Simulation summary

Q: What does DFT-r2SCAN give for V(Ta)-mediated Cr(Ta) diffusion in rock salt TaC (remark: The lowest form has the vacancy as far from the guest as the definition allows, so they may repel, and be kept together only by the definition)?
A: The migration barrier (in all three dimensions) is 5.09 eV and the top of the highest hop in which the guest moves is 3.39 eV.

Q: What does DFT-r2SCAN give for Nb2CP MAX phase?
A: The nearest neighbours (Nb–C) is 2.23 Å and the nearest neighbours (Nb–P) is 2.58 Å.

Q: What does DFT-r2SCAN give for a (001)-oriented tetragonal Ruddlesden-Popper Sr3Hf2O7 surface (O termination above Sr, from the bulk band edges)?
A: The ionization energy is 4.6 eV.

Task: estimate the r²SCAN+rVV10 result for a (001)-oriented InGaSb2 surface (space group #122) (half a layer of Sb termination above InGa).
Answer: surface energy 0.8 J/m2

Q: What does DFT-r2SCAN give for the (10-4) surface of Ge7Si9 (space group P1) (ending in Ge4Si4 over Ge3Si5, from the bulk band edges)?
A: The electron affinity is 4.2 eV.

Task: estimate the r²SCAN with HSE06 band edges result for a La atom occupying a Sr lattice site (LaSr) in SrCaO2 (space group #141) (growth conditions giving the lowest defect formation energy) (remark: further charges may be stable).
Answer: formation energy with Fermi level in mid gap -1.56 eV

Task: estimate the r²SCAN with HSE06 band edges result for Si on B's site in Ba3(BO3)P (space group P63/mmc).
Answer: unpaired electrons (charge +1) 0.00, unpaired electrons (charge 0) 1 and unpaired electrons (charge -1) 0.00

Q: What does DFT-r2SCAN give for the (010) surface of AuSn2 (space group Pbca) (ending in Sn over Au)?
A: The tensile surface stress averaged over directions is 0.7 N/m.

Task: estimate the DFT-HSE06 result for a fluorine divacancy (VF–VF) in α-CaF2.
Answer: binding energy (positive if they attract) (Fermi level at the host's own trapped hole's level) -0.88 eV, binding energy (positive if they attract) (Fermi level at mid-gap) -0.88 eV, binding energy (positive if they attract) (Fermi level at the conduction band's bottom) -0.46 eV and binding energy (positive if they attract) (between neutral defects) 0.42 eV

Q: What does DFT-r2SCAN give for a (10-10)-oriented ThRhSn surface (space group #189) (half a layer of ThRhSn termination above Sn)?
A: The surface energy is 1.3 J/m2.

Q: What does r²SCAN with HSE06 band edges give for a Tb atom occupying a Sr lattice site (TbSr) in Sr2GeO4 (space group #14) (site multiplicity 4, Wyckoff letter e, coordinates 0.02 0.0 0.3)?
A: The unpaired electrons outside 4f shells (charge +1) is 0.00, the unpaired electrons outside 4f shells (charge 0) is 1 and the unpaired electrons outside 4f shells (charge -1) is 0.00.

Task: estimate the DFT-HSE06 result for a (01-12)-oriented BaNi3V2O8(OH)2 surface (space group #166) (H termination above half a layer of Ni and O, from the bulk band edges).
Answer: ionization energy 6.1 eV